Computed values

r2SCAN+rVV10, for the best-conducting or the mean polarisation predicts that orthorhombic SrAu2 in Imma, No. 74 has a lowest plasmon energy for the most conductive or the average polarisation of 7.43 eV.

r2SCAN, for the best-conducting or the mean polarisation gives rhombohedral Y2MgAl3 in R-3m, No. 166 (remark: above a zero of ε1 at 1.24 eV that is too damped to count) a lowest plasmon energy for the most conductive or the average polarisation of 13.77 eV.

r2SCAN+rVV10, for the best-conducting or the mean polarisation predicts that orthorhombic CaTe2Br in Cmcm, No. 63 (wavelength: 633, thickness: 10) has a lowest plasmon energy for the most conductive or the average polarisation of 3.55 eV.

r2SCAN, for the best-conducting or the mean polarisation gives orthorhombic YMg2Ni in Cmcm, No. 63 a lowest plasmon energy for the most conductive or the average polarisation of 11.88 eV.

r2SCAN+rVV10, for the best-conducting or the mean polarisation predicts that Lu2Ni2Pb in Cmmm (wavelength: 633, thickness: 10) has a lowest plasmon energy for the most conductive or the average polarisation of 14.38 eV.

r2SCAN, for the best-conducting or the mean polarisation predicts that tetragonal SrPd2Tl2 in I4/mmm, No. 139 has a lowest plasmon energy for the most conductive or the average polarisation of 9.92 eV.

r2SCAN, for the best-conducting or the mean polarisation gives orthorhombic SrPtZn in Pnma, No. 62 a lowest plasmon energy for the most conductive or the average polarisation of 6.85 eV.

r2SCAN, for the best-conducting or the mean polarisation predicts that PtCu4Al2 in C2/m has a lowest plasmon energy for the most conductive or the average polarisation of 18.06 eV.